DFT results

Calculations on La at the Y position in AlScY₂N₄ (C2/m, No. 12) (1 in 8) with r²SCAN (remark: doubtful: the cells may differ in a second way, such as a distortion that only some of them made, so their differences needn't come from the stated change) yield a substitutional energy of 1.57 eV.
With TM, we obtain for alpha′-InAg₃ (Pm-3m, No. 221) a density of states N(E) averaged over approximately E_F ± 0.4 eV of 0.300 states/eV per atom.